According to r²SCAN+rVV10, As_S (site 2 of 4) in Ga₃InS₄ [P3m1] (1-in-16 replacement) has a M_tot per cell of 0.981 μB and a highest spin moment of any atom of 0.295 μB. According to WC, L12 Ir₃Ta(111) (9.1 Å thick) has a density of states within about 0.2 eV of the Fermi energy of 0.825 states/eV per atom. At the r2SCAN meta-GGA level, TiW(001) [P2₁/m] (15.4 Å thick) shows a WF of 3.41 eV. At the DFT-LDA level, the (110) surface of hafnon (hafnium orthosilicate) (9.3 Å thick) shows a conduction band minimum below the vacuum level of 3.78 eV. According to PBE+D3(BJ), a sheet of SSeW [R3m] (1-layer-thick film) (remark: doubtful) has an ionization potential of 5.02 eV. At the DFT (PBEsol) level, Cl_S (4-fold site) in Fe₂KS₃ [Cmcm] (1-in-12 replacement) (remark: doubtful) shows a substitution energy of 1.35 eV. According to DFT (PBEsol), the (101) surface of Na4SSe [P4/mmm] (3.8 Å film) has a specific surface energy of 0.26 J m⁻². According to DFT-LDA, neutral V_Ge in beta-germanium(IV) nitride (28-atom host supercell) has a M_tot per cell of 4 μB. According to DFT (PBE), neutral Hᵢ in Ge₄STe₃ [Cm] (32-atom cell, chemical potentials of the pure elements) has an E_form of 1.00 eV. According to rSCAN, a sheet of Nb4Se3S5 (remark: doubtful: it includes the strain energy of another functional's geometry) has an E_mix (reference: NbS₂ and NbSe₂ sheets of the same type) of -5.274 meV/atom. According to DFT (PBEsol), the (100) surface of IrCoNiSi6 [I4mm] (5.7 Å film) has a specific surface energy of 1.68 J m⁻². According to DFT (PBEsol), CoFe [Pm3̄m] has a highest spin moment of any atom of 2.701 μB. In experiments on it, the ordered moment is 3 μB (B2, for Fe, ordered alloy, approximate value, polarised neutron diffraction). At the PBE+D3(BJ) level, AsGe₂P [Cm] shows a me* of 0.12 mₑ. At the DFT (PBE) level, Al_Mg in Cd₂MgSe₄Zn [I4̄] (1-in-4 replacement) shows a substitution energy of 1.56 eV. At the DFT (PBEsol) level, Ge_Al in AlGaN₂ [P3m1] (1-in-9 replacement) shows an a of 3.159 Å, a cell parameter along the c axis of 5.131 Å, an avg. dopant–NN distance (4 neighbors) of 1.938 Å and a per-atom volume change ΔV/V0 of 1.525 %. According to HSE06@PBE, Al₂GaP₃(010) [Cc] (5.8 Å thick) has a computed electronic band gap of 1.10 eV.